Simulation summary

compound, space group, system, functional, result
Mg5AgZn2, I4/mcm, "Cd substituting for Zn, 25% Cd", DFT-PBEsol, D(E) averaged from about 0.4 eV below to about 0.4 eV above EF 0.333 states/eV per atom
Sr7CaMg2Zn6, "Fmm2, no. 42", -, DFT-PBEsol, D(E) averaged from about 0.4 eV below to about 0.4 eV above EF 0.755 states/eV per atom; ΔH_mix relative to Sr4MgZn3 (I4/mmm) and Ca4MgZn3 (I4/mmm) 3.786 meV per atom
Mg2Sc2Au3Zn, "P-4m2, no. 115", "neutral gold vacancy (site 3 of 3), 32-atom cell", WC, D(E) averaged from about 0.4 eV below to about 0.4 eV above EF 0.546 states/eV per atom
Mg2Y3Al, "P-3m1, no. 164", -, DFT-PBEsol, D(E) averaged from about 0.4 eV below to about 0.4 eV above EF 0.871 states/eV per atom
SnSb3Te6, -, "chlorine replacing tellurium (site 3 of 6) in a sheet, 1 in 12", r²SCAN+D3(BJ)-ATM, D(E) averaged from about 0.4 eV below to about 0.4 eV above EF 0.311 states/eV per atom
Ba4SnP, P4/mmm, "neutral P-on-Sn antisite, 24-atom cell", HISS, D(E) averaged from about 0.4 eV below to about 0.4 eV above EF 0.461 states/eV per atom
Y2HfP3, "P-3m1, no. 164", "erbium replacing yttrium, 1 in 8", DFT-r2SCAN, D(E) averaged from about 0.4 eV below to about 0.4 eV above EF 0.330 states/eV per atom; near-EF spin polarization -30.76 %; cell spin magnetic moment 2.643 μ_B; largest local magnetic moment (spin contribution) 2.662 μ_B
HfTiO, "P2/m, no. 10", -, DFT-r2SCAN, D(E) averaged from about 0.4 eV below to about 0.4 eV above EF 0.320 states/eV per atom